- Ga2Te3 (I-42d): r2SCAN+rVV10 (remark: with most of the surface rearranged) average surface energy γ_avg of the Wulff particle 0.45 J/m2, relative area of the most exposed facet family in the Wulff construction 52 %, equilibrium crystal shape (ECS) flatness 1, particle elongation (Gibbs–Wulff construction) 1.09, sphericity Ψ of the equilibrium particle shape 0.92, energy of formation of a 5 nm nanocrystal -0.257 eV per atom